compound  space group  theory  shortest Pt–Ga distance [Å]  nearest-neighbour Ga–Ga distance [Å]  shortest Zr–Ga distance [Å]
monoclinic Ga3PtZr3  C2/m  r2SCAN  2.49  2.52  2.82